{"compound": "MgPd7Sb2As2", "space_group": "I4/mmm", "method": "r2SCAN", "L* (CIELAB colour)": 85, "CIELAB red-green coordinate a*": -2, "yellowness (b*)": 4, "chroma (C*_ab)": 4}